Computed values

La<sub>2</sub>PbTeO<sub>8</sub> (space group P-1, no. 2) was studied in DFT-HSE06, where its computed energy gap equals 2.91 eV.